Simulation summary

formula  space group  case  method  result
SnCoZr4  P4/mcc, No. 124  tin-119 Mössbauer spectra  DFT-r2SCAN  tin isomer shift referenced to SnO2 or CaSnO3 1.75 mm/s; quadrupole splitting ΔEQ of Sn -1.49 mm/s; electric field gradient (EFG) Vzz at tin nuclei 17.9 ×10²¹ V/m²; asymmetry parameter η of the Sn EFG tensor 0.00
C3H14F2N2O13S2U2  P2_1, No. 4  -  r2SCAN+rVV10 shifted to the HSE06 gap  zero-frequency electronic refractive index 1.65; electronic contribution to the dielectric constant 2.74; refractive index n (λ = 589 nm) 1.68; optical birefringence (λ → ∞) 0.078; birefringence Δn at 589 nm 0.075; νd 42